Computed values

Crystal & Space group & Theory & Mean distance between the silver site and the 14 closest atoms [Å] \\
\hline
monoclinic PtAg$_{3}$ & P2/m, monoclinic & GGA-PBE & 3.011 \\
monoclinic AgLiH$_{2}$O$_{2}$ & Pm, monoclinic & GGA-PBEsol & 2.640 \\